{"formula": "In3AlN4", "sg": "P3m1", "xc": "HSE06", "calculated largest gap near EF [eV]": 0.969, "calculated E_gap (HOMO-LUMO) [eV]": 0.969}